{"compound": "Ga2SSe2 (010) surface", "space_group": "Cm, No. 8", "system": "7.5-Å-thick slab", "method": "optPBE-vdW", "remark": "doubtful: it includes the strain energy of another functional's geometry", "surface energy [J/m²]": 0.43}
{"compound": "Rb2CdCl2Br2", "space_group": "I4/mmm, No. 139", "method": "r²SCAN", "energy of formation [eV per atom]": -1.83}
{"compound": "LaAg2Al2 (100) surface", "space_group": "I4/mmm, No. 139", "system": "6.7-Å-thick slab", "method": "r2SCAN+D4", "density of states within about 0.2 eV of the Fermi level [states/eV per atom]": 0.699}
{"compound": "MgMnCr4Se8", "space_group": "I-4m2, No. 119", "system": "cadmium replacing chromium, sublattice concentration 1/8", "method": "r²SCAN", "lattice constant a [Å]": 7.598, "lattice constant c [Å]": 10.77, "mean distance from the doped site to its 6 nearest neighbours [Å]": 2.752, "change in volume per atom [%]": 1.836}